Computed values

Task: estimate the r2SCAN result for Ba1 La2 O14 Te5 (#15).
Answer: electronic part of the relative permittivity (εel) 4.04, ionic dielectric constant 16.4, optical refractive index 2.01, birefringence 0.118, sub-bandgap reflectance 0.112 and αe 44.1 Å³ per formula unit

Task: estimate the r2SCAN result for Ta₂O₅ (tantalum(V) oxide) (#8).
Answer: largest electro-optic tensor element rij 2.76 pm/V, maximum electro-optic figure of merit n³r 25.9 pm/V and maximum electro-optic figure of merit n³r/ε (ε along the field) 1.15 pm/V

Q: What does r²SCAN+U give for Gd2 Ni1 O4 (#139)?
A: The rate of change of the top mode's frequency with pressure is 8.4 cm-1/GPa, the Grüneisen parameter γi of the highest-wavenumber mode is 1.88, the minimum mode Grüneisen parameter for frequencies at or above 50 cm-1 is 0.78 and the bulk modulus is 172 GPa.

Task: estimate the r2SCAN result for B10 Na2 O17 Tl2 (#15).
Answer: max. phonon frequency 1509 1/cm, maximum longitudinal phonon frequency at the Gamma point 1498 1/cm, centroid of the phonon DOS 617 1/cm, ΘD from the first moment of the phonon DOS 1184 K, max. phononic bandgap width 105 1/cm and ZPVE 114.8 meV atom⁻¹

Q: What does r²SCAN+rVV10 and r²SCAN give for CH₅ClNO₃PZn (#14)?
A: The electron Fröhlich parameter αe is 3.13, the binding energy of the electron polaron is 143 meV, the polaron-renormalized electron effective mass is 1.4 m0 and the averaged LO-phonon energy ELO is 44 meV.

Task: estimate the r²SCAN+U result for MnInGaO4 (Imma) (at 600 K).
Answer: median phonon MFP for thermal transport 68 nm, median phonon group velocity (heat-carrying modes) 3.3 km s⁻¹ and median phonon scattering time for heat-carrying modes 17 ps

Task: estimate the r2SCAN result for Pt1 Se1 Sn1 (#198).
Answer: static relative permittivity 29

Q: What does r²SCAN+rVV10 give for CdGa4Sb4S (R3m)?
A: The rate of change of the top mode's frequency with pressure is 6.9 cm-1/GPa, the Grüneisen parameter γi of the highest-wavenumber mode is 1.17, the minimum mode Grüneisen parameter for frequencies at or above 50 cm-1 is 0.99 and the bulk modulus is 57 GPa.

Q: What does r²SCAN+rVV10 give for Bi1 Ca2 O1 Sb1 Sr2 (#107) (at a temperature of 300 K)?
A: The median phonon MFP for thermal transport is 38 nm, the median phonon group velocity (heat-carrying modes) is 2.3 km s⁻¹ and the median phonon scattering time for heat-carrying modes is 16 ps.

Task: estimate the HSE06 with spin–orbit coupling result for conduction electrons in CaNb₂O₆ (calcium metaniobate) (#60) (remark: The electrons are so heavy that they may hop rather than move in bands, which the calculation assumes).
Answer: S at carrier concentration 1e+18 cm⁻³ and T = 900 K -864 μV/K, S at carrier concentration 1e+19 cm⁻³ and T = 900 K -666 μV/K, S at carrier concentration 1e+20 cm⁻³ and T = 900 K -467 μV/K and S at carrier concentration 1e+21 cm⁻³ and T = 900 K -267 μV/K

Task: estimate the r²SCAN+rVV10 result for NH₃ (anhydrous ammonia) (#198).
Answer: average vibrational frequency of the nitrogen atoms 463 1/cm and average vibrational frequency of the hydrogen atoms 1688 1/cm

Q: What does HSE06 with spin–orbit coupling give for conduction electrons in Bi2 Cu2 O2 Se1 Te1 (#99)?
A: The S at carrier concentration 1e+18 cm⁻³ and T = 600 K is -42 μV/K, the S at carrier concentration 1e+19 cm⁻³ and T = 600 K is -172 μV/K and the S at carrier concentration 1e+20 cm⁻³ and T = 600 K is -110 μV/K.

Q: What does r²SCAN+rVV10 give for Ge3 S2 Se1 (#11)?
A: The constant-volume specific heat capacity at 298 K is 0.391 kJ/(kg K).

Task: estimate the r2SCAN result for Ca7 Mg2 N6 (#12).
Answer: position of the strongest infrared absorption band 364 1/cm, band strength A of the most intense IR absorption 2841 km/mol, total IR intensity 13881 km/mol and highest polar LO phonon frequency 569 1/cm

Q: What does HSE06 give for F6 Mn1 Pt1 (#148)?
A: The electronic part of the relative permittivity (εel) is 2.94, the optical refractive index is 1.71, the birefringence is 0.052, the sub-bandgap reflectance is 0.069 and the αe is 9.92 Å³ per formula unit.

Q: What does r²SCAN+rVV10 give for C₁₀H₈O₆Zn (#15)?
A: The vibrational free energy at 50 K is 190 meV atom⁻¹, the vibrational free energy at 100 K is 188 meV atom⁻¹, the vibrational free energy at 200 K is 182 meV atom⁻¹, the vibrational free energy at 298 K is 173 meV atom⁻¹, the vibrational free energy at 600 K is 122 meV atom⁻¹ and the vibrational free energy at 1000 K is 16 meV atom⁻¹.

Task: estimate the r²SCAN+rVV10 result for Sb2 Se4 V1 (#12) (at a temperature of 300 K).
Answer: 50% quantile of the κL-weighted phonon frequency distribution for a 100 nm grain size 42 1/cm and 90% quantile of the κL-weighted phonon frequency distribution for a 100 nm grain size 105 1/cm

Q: What does r²SCAN with spin–orbit coupling give for electrons in Ti2Sn (P63/mmc) (remark: The undoped crystal's own electrons and holes change the coefficient by 10 μV/K or more up to 10²¹ per cm³ at 300 K, up to 10²¹ at 600 K and up to 10²¹ at 900 K, and the second set's often at heavier doping and lower temperature too. Those values, of which some even have their sign reversed, hang on the overlap, and on giving electrons and holes the same relaxation time. HSE06 gives these bands no gap)?
A: The S at carrier concentration 1e+18 cm⁻³ and T = 300 K is 16 μV/K, the S at carrier concentration 1e+19 cm⁻³ and T = 300 K is 15 μV/K, the S at carrier concentration 1e+20 cm⁻³ and T = 300 K is 2 μV/K and the S at carrier concentration 1e+21 cm⁻³ and T = 300 K is -55 μV/K.

Task: estimate the r2SCAN result for Be4 Se1 Te3 (#115) (at a temperature of 300 K).
Answer: cubic anharmonic force as a percentage of the harmonic force at classical thermal displacements 16, percentage share of four-phonon interactions in the scattering of heat-conducting phonons 6 and coherence contribution to lattice thermal conductivity in percent 0.00

Q: What does r2SCAN give for the Al 2p core level of V-phase Sc₂AlSi₂ (reference: aluminium, in space group 225)?
A: The binding energy EB (EF = 0) is 72.94 eV, the binding energy shift ΔEB is 0.24 eV, the initial-state component of the XPS chemical shift is 0.07 eV and the final-state contribution to the core-level shift is 0.17 eV.

Task: estimate the HSE06 with spin–orbit coupling result for electrons in Sr2PbO4 (Pbam).
Answer: S at carrier concentration 1e+18 cm⁻³ and T = 900 K -522 μV/K, S at carrier concentration 1e+19 cm⁻³ and T = 900 K -326 μV/K and S at carrier concentration 1e+20 cm⁻³ and T = 900 K -147 μV/K

Q: What does r2SCAN give for Cu4 Ni1 S7 Si2 (#1) (at a temperature of 300 K)?
A: The lattice contribution to the thermal conductivity parallel to a is 5.4 W/mK, the lattice thermal conductivity along [010] is 5.1 W/mK and the κph ∥ c is 5.2 W/mK.

Task: estimate the r2SCAN result for SrGa₂S₄ (strontium gallium sulfide) (#70) (at a temperature of 300 K).
Answer: median phonon MFP for thermal transport 74 nm, median phonon group velocity (heat-carrying modes) 2.5 km s⁻¹ and median phonon scattering time for heat-carrying modes 24 ps

Task: estimate the r2SCAN result for B6 O18 Sc1 Sr6 Y1 (#148) (at a temperature of 600 K).
Answer: lattice thermal conductivity along the a axis within a single 100 nm grain 1.0 W/mK, grain-interior phonon thermal conductivity parallel to b at 100 nm grain size 1.0 W/mK and κL along c in a single 100 nm grain 1.2 W/mK